Crystal; Space group; Case; Functional; Result; measured
MnIrB2P2; P1; S_B (6-fold site), 1 in every 12 substituted; GGA-PBEsol; "lattice constant a 3.172 Å; lattice constant b 4.369 Å; lattice constant c 5.178 Å; mean distance from the doped site to its 6 nearest neighbours 2.486 Å; change in volume per atom 1.204 %"; -
Na2Sr2CS; P-6; -; GGA-PBEsol; "lattice constant a 7.211 Å; lattice constant c 8.594 Å"; -
dolomite CaMgC2O6; -; -; GGA-PBEsol; "lattice constant a 4.818 Å; lattice constant c 15.85 Å"; a = 4.807, c = 16.003 Å (dolomite, natural crystal, Mg site 1% Ca)
AgAl; Pm; under +1.5% of biaxial strain in the (001) plane; GGA-PBEsol; "lattice constant a 5.660 Å; lattice constant b 2.981 Å; lattice constant c 7.792 Å"; -
moissanite-6H (SiC); -; Al_Si (site 2 of 3), 1 in every 24 substituted; GGA-PBE; "lattice constant a 3.105 Å; lattice constant c 15.29 Å; mean distance from the doped site to its 4 nearest neighbours 1.989 Å; change in volume per atom 0.672 %"; -
Sn; -; (110)-oriented film, ca. 10 Å thick; GGA-PBEsol; "lattice constant a 3.176 Å; lattice constant b 8.231 Å; mean distance to the nearest neighbour 2.964 Å; height between the outermost atoms 8.073 Å"; -
InGaAs2; P3m1; Sn_As (next to 1 Ga and 3 In), 1 in every 18 substituted; GGA-PBE; "lattice constant a 4.217 Å; lattice constant c 7.024 Å; mean distance from the doped site to its 4 nearest neighbours 2.722 Å; change in volume per atom 1.188 %"; -
Cu3Sn; P63/mmc; Co_Cu, 16.7% Co doping; GGA-PBEsol; "lattice constant a 5.436 Å; lattice constant c 4.262 Å; mean distance from the doped site to its 12 nearest neighbours 2.662 Å; change in volume per atom -2.669 %"; -
Ga3AlP3As; R3m; -; GGA-PBEsol; "lattice constant a 3.888 Å; lattice constant c 38.11 Å; density 4.035 g/cm³; mean distance to the nearest neighbour 2.367 Å; shortest distance between two atoms 2.355 Å"; -
1T-SnSe2; -; -; PBE+D3(BJ); "lattice constant a 3.840 Å; lattice constant c 6.007 Å; density 5.989 g/cm³; mean distance to the nearest neighbour 2.730 Å; mean distance from Sn to its 6 nearest neighbours 2.730 Å"; a = 3.81, c = 6.14 Å (single crystal), density = 6.01 g/cm³ (trigonal)
ZrTiS3Se; P3m1; As_S (site 2 of 3), 1 in every 12 substituted; r2SCAN+D3(BJ); "lattice constant a 3.567 Å; lattice constant c 11.62 Å; mean distance from the doped site to its 3 nearest neighbours 2.650 Å; change in volume per atom -0.872 %"; -
alpha-MgCl2; R-3m; under +2% of biaxial strain in the (0001) plane; PBE+D3(BJ); "lattice constant a 3.689 Å; lattice constant c 17.34 Å"; unstrained MgCl2 (chloromagnesite, R-3m): a = 3.632, c = 17.795 Å (298 K, X-ray diffraction)